Simulation summary

[PBEsol] tetragonal CsLaGe2O6 in P4/mmm, no. 123: density of electronic states g(E) within roughly 0.2 eV on either side of the Fermi level = 0.117 states/eV per atom
[PBEsol] monoclinic Co3Ag7 in C2/m, no. 12: density of electronic states g(E) within roughly 0.2 eV on either side of the Fermi level = 0.982 states/eV per atom, spin polarization around the Fermi energy = -70.72 %, largest on-site spin moment = 1.778 μ_B